Compound  Case  Method  Remark  Sb partial atomic charge (Hirshfeld) [e]  Hirshfeld charge per terminal H on the central Sb atom [e]  Hirshfeld charge on the NEt2 ligand [e]  net Hirshfeld spin population at the Sb site  Hirshfeld spin population on each terminal H atom bonded to the central Sb  Hirshfeld spin population on the NEt2 ligand
gaseous SbH2(NEt2)⁺  doublet, cation of: (diethylamido)dihydridoantimony  ωB97X-D3(BJ)  the ion is at best metastable  0.48  -0.01  0.56  0.05  0.03  0.91